Task: estimate the r²SCAN result for KEr(SO<sub>4</sub>)<sub>2</sub> [P2<sub>1</sub>/c].
Answer: mean phonon frequency (K) 115 cm-1, mean phonon frequency (Er) 130 cm-1, mean phonon frequency (S) 699 cm-1 and mean phonon frequency (O) 515 cm-1

Task: estimate the r²SCAN result for CaWO4 [I41/a].
Answer: electron Frohlich coupling 5.32, electron polaron binding 341 meV, hole Frohlich coupling 4.86, hole polaron binding 310 meV and mean longitudinal polar phonon 59 meV